- isolated neutral La–Ir diatomic system, lowest electronic state found: scalar-relativistic r2SCAN splitting between the two lowest-energy electron configurations found (R = 0.4 Å) 0.02 eV, splitting between the two lowest-energy electron configurations found (R = 0.45 Å) 0.89 eV, splitting between the two lowest-energy electron configurations found (R = 0.5 Å) 0.01 eV, splitting between the two lowest-energy electron configurations found (R = 0.7 Å) 0.78 eV, splitting between the two lowest-energy electron configurations found (R = 0.8 Å) 0.28 eV, splitting between the two lowest-energy electron configurations found (R = 0.9 Å) 0.32 eV
- H segregated to the coincidence interface between Rh(111) and Ti(0001), one solute atom per 1.00 nm², matched at 16:13 surface cells, rotated by 13.9°, Ti strained by 1.6% and 1.6%: r2SCAN (remark: not checked against measurements; an idealized interface, with no sites tried inside the Ti) E_seg at the most stable segregation site, relative to an interstitial site in bulk Rh (negative if bound) -1.03 eV
- gas-phase reaction ZnMe(SiCl3) → ZnMe + SiCl3: r2SCAN-D4//PBE0-D3(BJ) bond dissociation enthalpy at 298 K 277.8 kJ mol⁻¹
- amorphous InZnO_x (In/Zn = 1/1), O atom (bonded to 2 In and 1 Zn; 3.34 Å from the defect) at interstitial H (charge +1; as a hydroxyl; nearest metals Zn at 2.5 Å, Zn at 2.5 Å, In at 2.8 Å, In at 2.9 Å and In at 3.1 Å): r2SCAN (remark: not checked against measurements; a learned potential made the glass; without the cell's charged background, about 0.2 eV higher per unit of positive charge; with the core hole its sign may differ) initial-state ΔBE(O 1s) vs. the O mean in the defect-free film -0.12 eV, initial-state chemical shift of the O 1s XPS binding energy from the same atom's defect-free value 0.11 eV
- Au single atom on pristine 1H-phase MoTe₂ monolayer, free-standing: r2SCAN+rVV10 (remark: not checked against measurements) energy barrier for passing through the monolayer from the landing site 1.95 eV
- clean (100) surface of TiN, reaction MoCl5 → MoCl4* + Cl* at a full inhibitor layer of pivalic acid (bound by tBuCOOH → C5H9O2* + ½ H2; 3.9 per nm²), less one molecule per cell,, 1.78 nm² cell, gas at 10 Pa: transition-state theory on rev-vdW-DF2//r2SCAN+rVV10 (remark: not checked against measurements; each molecule is taken to wait as the bound ion; the adsorbed precursor is ionized, so this holds only at about one per cell; with estimated vibrations) Arrhenius activation energy Ea with the adsorbed state as initial state, T = 400 °C 0.70 eV, log10 of the rate constant from the adsorbed state in s⁻¹ at 400 °C 5.5, log₁₀ of the forward reaction rate per surface site (s⁻¹) at 400 °C, back reaction ignored 1.4
- NH₂/NH-terminated amorphous Si₃N₄ (4.3 NH₂/nm², 4.3 NH/nm²), PH3 adsorbed, 1.16 nm² cell, gas at 10 Pa: transition-state theory on HSE06-D3(BJ)//r2SCAN+rVV10 (remark: not checked against measurements; one patch of a glass that a learned potential made; the slab has a lower form) log10 of the equilibrium site occupancy (fraction of sites) by the intact molecule at 250 °C, neglecting reactions -7.2
- the gas-phase ion-pair formation e⁻ + SnCl3(StBu) → SnCl2(StBu)⁺ + Cl⁻ + e⁻: ωB97M-V//ωB97X-D3(BJ) (remark: not checked against measurements) thermochemical reaction threshold ΔE(0 K) 7.62 eV
- HfO₂, polar orthorhombic phase (Pca21), clamped to the polar phase's (111) plane at 0% biaxial strain, in its own lowest orientation: PBEsol (remark: not checked against measurements) pseudocubic short-axis length 5.018 Å, intermediate edge length of the pseudocubic cell 5.041 Å, largest pseudocubic lattice parameter 5.229 Å
- free-standing SnO₂(101) thin film (rutile, P42/mnm, 6 cation layers), at +2% biaxial strain, bare: r2SCAN+rVV10 (remark: not checked against measurements; the k-mesh can miss a band edge) mean electron affinity χ of the two faces, referenced to the bulk conduction band minimum 6.11 eV
- O interstitial in amorphous In-Ga-Zn-O (In:Ga:Zn = 2:3:1), at a site where it rests at charge 0 as a peroxide ion, with O bonded to In at 2.11 Å, In at 2.17 Å, and O bonded to In at 2.12 Å, In at 2.12 Å: HSE06 (remark: a learned potential made the glass; not checked against measurements, and a related check on crystals missed; a single hole may be bound too weakly; one site in one model; a lower form of another sort isn't counted) Ec − ε(0/-) 0.99 eV, Ec − ε(-/2-) 1.64 eV, ε(0/-) − Ev 1.51 eV, ε(-/2-) − Ev 0.86 eV
- gaseous MoCl2I, name: dichloroiodomolybdenum: ωB97M-V//ωB97X-D3(BJ) (remark: not checked against measurements; probably a little low, as the bonds to iodine come out too short) EA_v 2.07 eV, vertical detachment energy (VDE) of the anion 3.23 eV
- (100) face of β-ZrF₄, reaction Zr(Me2amd)* + F* + H(Me2amd)(g) → Zr(Me2amd)2* + HF(g) (Me2amd = N,N'-dimethylacetamidinate) at a top Zr atom (originally bonded to 6 F), 1.54 nm² cell: rev-vdW-DF2//r2SCAN+rVV10 (remark: not checked against measurements; a state may be metastable) reaction energy of the ligand's uptake 0.51 eV
- gas-phase reaction Sb(NiPr2)3 → SbH(NiPr2)2 + iPrN=CMe2: ωB97M-V//PBE0-D3(BJ) (remark: not checked against measurements) molar enthalpy of reaction, Δ_rH_m, at 298 K 65.0 kJ mol⁻¹, ΔGr at 298 K and 1 bar -4 kJ mol⁻¹, ΔGr at 500 K and 1 bar -51 kJ mol⁻¹, ΔGr at 700 K and 1 bar -97 kJ mol⁻¹
- InSb (indium antimonide) (F-43m, no. 216), 1/2[1-10](111) slip, in the glide set: PBEsol on r2SCAN geometries (remark: not checked against measurements) unstable stacking fault energy γ_usf with relaxation only normal to the slip plane 2128 mJ/m²
- Ga₂O₃ in the amorphous state, Ga atom (neighbours O at 1.87, 1.88, 1.91 and 2.05 Å; nearest metal Ga at 2.75 Å; 1.94 Å from the defect) at an O vacancy holding one H (charge 0; as H on metal; the missing O was bonded to 3 Ga; nearest metals Ga at 1.8 Å, Ga at 1.9 Å, Ga at 2.1 Å, Ga at 3.1 Å and Ga at 3.3 Å): LAK on r2SCAN geometries (remark: not checked against measurements; a learned potential made the glass; the isotropic part lacks core polarization; this form is never the stable one in HSE06) a_iso for ⁶⁹Ga 843 MHz, ⁶⁹Ga hyperfine tensor eigenvalue closest to zero 807 MHz, principal ⁶⁹Ga hyperfine coupling constant of intermediate magnitude 810 MHz, largest-magnitude ⁶⁹Ga A-tensor principal component 911 MHz
- aqueous Si(OH)₃-SnH₃ + OH⁻ reaction (Si–Sn cleavage, SiGeSn cluster model), 3 further explicit waters, etchant at 1 mol/L, associative path: r2SCAN-D4/SMD//B3LYP-D4 (remark: this method missed its lab check; the change with temperature is unreliable) log10(k_Eyring/s⁻¹) per bond at 80 °C with 1 mol/L etchant 4.8
- gaseous CHClI2, name: chlorodiiodomethane: r2SCAN-D4//ωB97X-D3(BJ) (remark: this method's mean absolute error is over its lab check's limit) vertical ionization potential 9.00 eV
- pristine (0001) face of the α polymorph of Al₂O₃, ordered monolayer of the phosphonic acid C11H23O3P (R-PO(OH)2 → RPO3H* + H*, R = undec-10-enyl, H* on a surface anion), 2.56 molecules per nm², 1 per cell: rev-vdW-DF2 (remark: this kind of calculation missed its lab check; such changes were mostly too negative; protons moved, so the layer isn't quite the equation's product; includes a rearrangement of the surface) ΔΦ (vacuum level shift, no band bending) -0.28 eV
- chlorine-terminated Si(001)-2×1 surface, in-plane strain −3.0% (positive = tensile), reaction Sn (second layer) + Si (top layer) → Sn (top layer) + Si (second layer) (direct exchange between the top two layers; the two bonded atoms swap places directly, with no adatom or vacancy to help), 2.22 nm² cell: transition-state theory on RPBE//r2SCAN+rVV10 (remark: not checked against measurements) log10 k (k in s⁻¹) at 400 °C -3.0, log10 k (k in s⁻¹) at 600 °C 0.8, log10 k (k in s⁻¹) at 800 °C 3.2, log10 k (k in s⁻¹) at 1000 °C 4.9
- gas-phase reaction Ni(Me-amd)2 → Ni(Me-amd)(CH3) + CH3NCNCH3, Me-amd: N,N'-dimethylacetamidinate: CCSD(T)//PBE0-D3(BJ) (remark: the same calculation in ωB97M-V missed its lab check on main-group barriers; the saddle lies below the separated products; a bond opens before this saddle, over an unknown barrier; the products need a change of spin) activation enthalpy ΔH‡ at 298 K, one step 209.6 kJ mol⁻¹
- h-BN-like AlN with 33.3% Gd substitution on the cation sublattice, layers constrained to be planar, stress-free, one quasi-random Al32Gd16N48 cell: r2SCAN (remark: not checked against measurements) ΔE relative to wurtzite 254.3 meV per formula unit
- interstitially incorporated In in amorphous Ta₂O₅, charge +1, Fermi level at mid-gap, mean over cells' lowest sites: DD-PBE0 on r2SCAN geometries (remark: not checked against measurements; a learned potential made the glass) insertion energy relative to an isolated In atom -2.71 eV
- amorphous phase of InGaZnO₄ (270 K/ps quench), H atom (neighbours Zn at 1.63 Å (which has 3 O), Zn at 2.13 Å (3 O), In at 2.16 Å (5 O); nearest O at 2.63 and 2.78 Å) at an O vacancy holding one H (charge 0; as H on metal; the missing O was bonded to 1 In, 1 Ga and 2 Zn; nearest metals Zn at 1.7 Å, In at 2.1 Å, Ga at 2.3 Å, Zn at 2.4 Å and In at 3.4 Å): HSE06 on r2SCAN geometries (remark: a learned potential made the glass; it may ionize in a larger cell; this form is never the stable one in HSE06) s-orbital spin population in the atom's PAW sphere 0.034 electrons
- Ni at the symmetric Σ11 (113)[1-10] tilt GB in face-centered cubic Rh, substituting for Rh, 8.35 solute atoms per nm²: r2SCAN minimum Ni-Rh internuclear distance 2.46 Å, minimum Ni-Ni distance 2.69 Å, Bader-analysis charge state of the nickel solute (negative = electrons gained) 0.23 e, extra boundary-normal displacement of the grains compared with the clean boundary (positive = expansion) -0.16 Å
- bare Ru(0001) slab, reaction Ru(acac)2(CO)2 → Ru(acac)(CO)2* + acac* (Ru(acac)2(CO)2 = bis(acetylacetonato)dicarbonylruthenium), 1.57 nm² cell: rev-vdW-DF2//r2SCAN+rVV10 (remark: r2SCAN+rVV10 missed its lab check on barriers; a higher saddle may lie on the way; crowded by its periodic images) transition-state energy relative to the separated reactants -2.72 eV
- a-Ga-Zn-O (Ga:Zn = 1:5) containing an H_i defect, 150-atom sample no. 3: HSE06 (relaxed in HSE06) + transition-state theory with r2SCAN prefactors (remark: a learned potential made the glass; the activation energy is too high, to judge by measurements) log10(D [cm²/s]) (q = +1, T = 100 °C) -14.6, log10(D [cm²/s]) (q = +1, T = 200 °C) -11.7, log10(D [cm²/s]) (q = +1, T = 300 °C) -10.0, log10(D [cm²/s]) (q = +1, T = 400 °C) -8.8
- CuAl₂ (copper dialuminide) (I4/mcm, no. 140), substitutional nickel impurity at the aluminum site: r2SCAN q_Bader(Ni) -0.67 e, magnetic moment on the Ni atom 0.0 μB, Ω_rel -6.7 Å^3, shortest nickel-aluminum distance 2.49 Å, shortest nickel-copper distance 2.61 Å
- Σ13 (320)/[001] symmetric tilt CSL boundary in an fcc Au bicrystal: r2SCAN r_max of interstitial sites (site centre to nearest nucleus) 2.25 Å
- Si (silicon), substitutional cadmium impurity, in its lowest form at each charge: DD-r2SCAN (remark: the spin is unsure) ε(0/-) − Ev 0.48 eV, pressure coefficient of the (0/-1) charge transition level with respect to the valence band edge -3 meV/GPa, pressure derivative of the (0/-1) level depth below the conduction-band minimum -14 meV/GPa [lab value: Si (Fd-3m): defect level above the valence band = 0.5 eV (for Cd, acceptor, substitutional, activation energy)]
- Al₃Zr (zirconium trialuminide) (I4/mmm, no. 139), substitutional titanium impurity at the aluminum site, the 4c Al site, D023 structure: RPBE (remark: not checked against measurements; it's magnetic in only some functionals) formation energy above that of the most favorable Ti site, at the Al-rich extreme where the formation energy of a native defect falls to zero 3.30 eV, formation energy above that of the most favorable Ti site, at the Zr-rich extreme where the formation energy of a native defect falls to zero 0.71 eV, relative formation energy of Ti (most stable site = 0) at chemical potentials midway between the two limits 1.67 eV
- zinc-blende GaAs (F-43m), Re on Ga's site, net spin 1 μB at charge +1 and 0 μB at charge 0: DD-r2SCAN (remark: such barriers missed their lab check, and real ones can be far lower) hole capture barrier from Marcus theory (initial charge state 0) 0.20 eV